[HSE06 hybrid DFT] Ta4Mo (R-3m, #166): density of states within about 0.2 eV of the Fermi energy = 0.841 states/eV per atom, polycrystalline shear modulus in the Voigt-Reuss-Hill approximation = 78.89 GPa, modulus of elasticity (Hill average) = 211.2 GPa, elastic stiffness constant C11 = 315.8 GPa, elastic stiffness constant C12 = 182.8 GPa, elastic stiffness constant C13 = 151.8 GPa
[EAM (force field)] B2 AuMg (Pm-3m, #221), +0.75% equibiaxial strain in (001): lowest optical phonon frequency at Γ (imaginary shown as negative) = 251.2 cm⁻¹
[HSE12s] SrIrGe2 (R-3m): θD from elastic constants = 241.3 K
[PET-OMat-S (machine-learned potential)] YScZn4 (C2/m, #12): volume = 18.6 Å³/atom
[PBE0] Lu2Y2GaN5 (R-3m): calculated direct band gap = 2.805 eV, polycrystalline shear modulus in the Voigt-Reuss-Hill approximation = 83.32 GPa, modulus of elasticity (Hill average) = 217.3 GPa, elastic stiffness constant C11 = 325.3 GPa, elastic stiffness constant C12 = 141.4 GPa, elastic stiffness constant C13 = 89.76 GPa
[DFT-LDA] MoTaS2Se2 (P-6m2, #187): calculated E_gap = 0.00 eV
[HSE06 hybrid DFT] BeMg2ZnTe4 (P-42m, #111): ΔHf = -0.75 eV/atom
[DFT-LDA] CaCd3O4 (Pm-3m): lowest optical phonon frequency at Γ (imaginary shown as negative) = 102.0 cm⁻¹